Calculated properties

Within PBEsol, the (1 0 0) surface plane of PdAu4Ag3 (I4/mmm) (10.1 Å thick) is found to have a DOS near EF (about ±0.2 eV) of 0.276 states/eV per atom.

Within r²SCAN, the (1 1 0) surface plane of V2NbTa2C5 (I4/mmm) (6.5 Å thick) is found to have a DOS near EF (about ±0.2 eV) of 0.459 states/eV per atom.

The (1 0 0) surface plane of ZrCoPt2 (I4/mmm) (7.8 Å thick) was studied in r2SCAN+rVV10, where its DOS near EF (about ±0.2 eV) equals 0.676 states/eV per atom, its spin polarisation in the vicinity of the Fermi level equals -23.93 % and its largest atomic spin magnetic moment equals 2.122 μ_B.

Within LDA, the (1 0 0) surface plane of Ir8In (I4/mmm) (8.2 Å thick) is found to have a DOS near EF (about ±0.2 eV) of 1.466 states/eV per atom.

Ta5Co (C2/m) was studied in r²SCAN (remark: doubtful: the cells may be in different spin or electronic states, so their differences needn't come from the stated change), where its DOS near EF (about ±0.2 eV) equals 0.654 states/eV per atom.

Within PBEsol, the (100) surface of MnAg3S4 (I-42m) (5.6 Å film) is found to have a DOS near EF (about ±0.2 eV) of 0.241 states/eV per atom, a spin polarisation in the vicinity of the Fermi level of 95.30 % and a largest atomic spin magnetic moment of 1.933 μ_B.

A (010) surface slab of Ir2Pt (ca. 12 Å thick) was studied in HSEsol, where its DOS near EF (about ±0.2 eV) equals 0.744 states/eV per atom.

Within PBEsol, Mg2PdAu6 (C2/m) is found to have a DOS near EF (about ±0.2 eV) of 0.285 states/eV per atom, a shear modulus (VRH average) of 37.63 GPa, a VRH-averaged elastic modulus E of 103.7 GPa, a VRH Poisson's ratio of 0.377, a polycrystalline P-wave velocity of 3.590 km s⁻¹ and an aggregate shear-wave velocity VS of 1.593 km s⁻¹.

LaRhPdSi2 (I-4m2) was studied in r²SCAN, where its DOS near EF (about ±0.2 eV) equals 0.748 states/eV per atom.

The (1 1 0) surface plane of Pt3Cu2 (P4/m) (17.2 Å thick) was studied in rev-vdW-DF2, where its DOS near EF (about ±0.2 eV) equals 0.965 states/eV per atom.

Within vdW-DF3-opt1, the (1 0 0) surface plane of PtAu (Cmmm) (8.3 Å thick) (remark: doubtful) is found to have a DOS near EF (about ±0.2 eV) of 0.987 states/eV per atom.

MnCo3Al4 (P4/mmm) was studied in PBEsol, where its DOS near EF (about ±0.2 eV) equals 0.479 states/eV per atom, its spin polarisation in the vicinity of the Fermi level equals -18.18 %, its shear modulus (VRH average) equals 112.8 GPa, its VRH-averaged elastic modulus E equals 279.6 GPa, its c11 equals 303.1 GPa and its c12 equals 119.3 GPa.